## Ti-Ni-Ga compound TiNi<sub>4</sub>Ga in F-43m
PET-OMat-S (machine-learned potential) results
min. optical phonon freq. at Γ (imag. as negative): -67.63 1/cm